{"compound": "Au", "space_group": "Fm-3m", "system": "vacancy-mediated Rh diffusion, substituting for Au, as a complex with a vacant Au site", "method": "r²SCAN", "remark": "not checked against measurements", "migration barrier (in all three dimensions) [eV]": 1.35, "top of the highest hop in which the guest moves (above the lowest guest-vacancy pair) [eV]": 1.35, "solute-vacancy binding energy (positive if they attract) [eV]": 0.01}
{"compound": "amorphous In-Ga-Zn oxide (In:Ga:Zn = 2:3:1)", "system": "O atom (bonded to 1 In and 2 Ga; 3.53 Å from the defect) at interstitial H (charge +1; as a hydroxyl; nearest metals Ga at 2.4 Å, Ga at 2.7 Å, Ga at 2.7 Å, Ga at 3.4 Å and In at 3.5 Å)", "method": "LAK on r2SCAN geometries", "remark": "such values missed their lab check; a learned potential made the glass", "quadrupole coupling C_Q of ¹⁷O [MHz]": 4.68}
{"compound": "P21/c monoclinic phase of Hf₀.₅Zr₀.₅O₂ with Er dopants at 6.25% of cation sites and charge-neutralizing O vacancies at 1.56% of sites", "system": "in-plane cell vectors of the polar phase's (001) plane scaled by 0% biaxial strain, own orientation of lowest energy, one special quasi-random Hf₁₅Zr₁₅Er₂O₆₃ cell", "method": "LDA", "remark": "not checked against measurements", "energy relative to the polar Pca21 film [meV per formula unit]": -26.5}
{"compound": "ZrHfO₄", "space_group": "Pc", "system": "substitutional Sc impurity at the Hf site adjacent to a substitutional Si impurity at the Hf site (ScHf–SiHf), polar orthorhombic phase, Hf and Zr in alternate (001) planes, charge 0, spin 1/2, about C1 symmetry, nucleus: Zr with 7 O at 2.04 to 2.34 Å, 3.53 Å from the atom with the most spin", "method": "r2SCAN on HSE06 geometries", "remark": "a lower, rearranged state exists; the isotropic part is numerically unsure by about 3 MHz; the isotropic part lacks core polarization; in a test radical the isotropic part was over 25% off the all-electron value", "isotropic ⁹¹Zr hyperfine coupling a [MHz]": 3.59}
{"compound": "O vacancy with extra NH, near the a-Al₂O₃/a-SiO₂ interface", "system": "0.6 Å into the a-Al₂O₃ from interface 1", "method": "TASK", "remark": "one site in one model; one charge is only metastable; the glass itself may hold the carrier; the same calculation in HSE06 missed its lab check", "transition level above valence band of amorphous Al2O3 (+2/+1) [eV]": -0.95}
{"compound": "B-Nb₂O₅", "system": "substitutional Zn impurity at the Nb site (ZnNb)", "method": "DD-RSH-CAM", "transition level above valence band (+3/+2) [eV]": 0.92, "transition level below conduction band (+3/+2) [eV]": 3.90, "transition level above valence band (0/-3) [eV]": 2.28, "transition level below conduction band (0/-3) [eV]": 2.54}
{"compound": "hydrogen transfer from adsorbed CH₃CH₂CHC to the Si-terminated (10-11) surface of hexagonal MoSi₂ to form adsorbed CH₃CHCHC", "method": "harmonic transition-state theory on rev-vdW-DF2", "remark": "this method missed its lab check on barriers", "log10 of the forward rate constant in s⁻¹ (200 °C)": 1.3, "log10 of the forward rate constant in s⁻¹ (300 °C)": 3.4, "log10 of the forward rate constant in s⁻¹ (400 °C)": 4.8, "log10 of the backward rate constant in s⁻¹ (300 °C, per site at unit coverages)": 4.2}
{"compound": "cubic Y₂O₃", "space_group": "Ia-3", "system": "substitutional Al impurity at the Y site adjacent to a substitutional Al impurity at the Y site (AlY–AlY), charge +1, spin 1/2, on the Y site with 6 O at a mean 2.28 Å and the Y site with 6 O at a mean 2.28 Å, about C1 symmetry, nucleus: Al with 5 O at 1.85 to 1.97 Å, part of the defect, 1.97 Å from the atom with the most spin", "method": "PBEsol on HSE06 geometries", "remark": "a lower, rearranged state exists; the isotropic part lacks core polarization", "isotropic ²⁷Al hyperfine coupling a [MHz]": -19.5, "axial ²⁷Al hyperfine coupling b (A∥ = a + 2b) [MHz]": 0.65}
{"compound": "HfO₂(-111) (monoclinic, fluorinated, F coverage 18.3 nm⁻²)", "system": "C atom (bonded to 2 H and 2 C) of intact adsorbed EtCOOH, coverage = 0.76/nm2", "method": "r2SCAN+rVV10", "remark": "the surface is metastable, as it has a lower form; a bond of the surface opens", "shortest bond length C-H [Å]": 1.09, "longest bond length C-H [Å]": 1.10, "shortest bond length C-C [Å]": 1.49, "longest bond length C-C [Å]": 1.52, "height above the adsorbate-free surface's top heavy atom [Å]": 2.1}
{"compound": "Al₇GaN₈", "space_group": "Cm", "system": "substitutional Re impurity at the Al site (ReAl), ordered-alloy cell, site 4b, N coordination number 4, mean interatomic distance to these N atoms 1.89 Å", "method": "HSE06", "emission width at 300 K (electron capture at charge +2) [eV]": 0.60}
{"compound": "NbN", "space_group": "P-6m2", "system": "dissolved Rh, rich limits set by the pure elements or spontaneous vacancies, ignoring other compounds", "method": "r²SCAN", "remark": "this method missed its lab check; this route is in doubt", "equilibrium activation energy of diffusion by N vacancies, from its most stable site (Nb-rich) [eV]": 6.95, "equilibrium activation energy of diffusion by N vacancies, from its most stable site (N-rich) [eV]": 14.93}
{"compound": "cation-codoped polar orthorhombic HfO₂ containing Ca (3.12% of cation sites) and Ta (6.25% of cation sites)", "system": "cell and ions relaxed to zero stress, single Hf₂₉Ta₂CaO₆₄ SQS cell, single-domain state, 1 along the long axis, 3 along P measured from the fluorite phase", "method": "r²SCAN", "remark": "not checked against measurements", "piezoelectric constant e33 [C/m²]": -1.25, "piezoelectric constant e31 [C/m²]": -1.94, "piezoelectric constant e32 [C/m²]": -1.46, "piezoelectric constant e15 [C/m²]": -0.29, "piezoelectric constant e24 [C/m²]": 0.66}